| Crystal | Symmetry | System | Functional | Remark | Result |
|---|---|---|---|---|---|
| Ba2N2Br | C2/c, No. 15 | -1.6% uniaxial deformation along [100] | r2SCAN | - | lowest ω_opt(Γ) (< 0 if imaginary) 59.89 cm⁻¹ |
| ZnAu2Pt | P4/mmm, No. 123 | - | MACE-MPA-0 (machine-learned potential) | without LO-TO splitting | maximum zone-center phonon frequency (no LO-TO splitting) 152 cm⁻¹ |
| CuPt2Ta | I4/mmm, No. 139 | - | PBEsol | without LO-TO splitting | maximum zone-center phonon frequency (no LO-TO splitting) 185 cm⁻¹ |
| Ag2MgSiTe4 | I-42m, No. 121 | - | HSE06 | - | lattice parameter along the a axis 6.292 angstrom; length of lattice vector c 12.70 angstrom; density ρ 5.143 g/cm³; mean nearest-neighbour distance 2.634 angstrom; shortest Ag–neighbor distance in the first coordination shell 2.788 angstrom; longest Ag–neighbour distance in the first coordination sphere 2.788 angstrom |